Calculated properties

Calculations on a neutral interstitial N atom (N_i) in Pd6CuGa in P4/mmm (32 atoms per supercell, pure elements as reference) with DFT-r2SCAN yield an E_f of 1.9 eV. With PBEsol+DMFT, we obtain for a neutral Ni monovacancy (VNi) in Fe4Co3Ni in R-3m (simulation box of 32 atoms) a largest local d moment surviving at long times in the paramagnet of 2.507 μ_B and a max. instantaneous d moment of 2.747 μ_B. With HSE06+D3, we obtain for TeP2O6F2 in P-3 (remark: doubtful: two programs disagree under rev-vdW-DF2) a length of lattice vector c of 6.813 Å. With DFT-r2SCAN, we obtain for a neutral Hf monovacancy (VHf) (site 1 of 2) in Hf4AlC2Te in P-6m2 (simulation box of 32 atoms) an average outward movement of the atoms coordinating the defect site of 0.130 Å and a maximum atomic displacement in the host lattice of 0.163 Å.